r2SCAN run on cubic NbCo4In (F-43m, #216) finished: interband ε2 (3 eV) = 20, interband ε2 (5 eV) = 8.7
r2SCAN run on orthorhombic Zr3NiRh2 (Cmmm, #65) finished: elastic constant (C44) = 37.0 GPa, elastic constant (C55) = 39.4 GPa, elastic constant (C66) = 25.1 GPa
r2SCAN+rVV10 shifted to the HSE06 gap run on orthorhombic BaMgS2 (Pmmn, #59) finished: refractive index at 589 nm (along a) = 2.20, refractive index at 589 nm (along b) = 2.24, refractive index at 589 nm (along c) = 2.25
r2SCAN run on monoclinic Nb2BeGe (P2_1/m, #11) finished: absorption of a small sphere in water (400 to 700 nm) = 13 μm²/μm³, absorption of a small sphere in water (700 to 1350 nm) = 5.0 μm²/μm³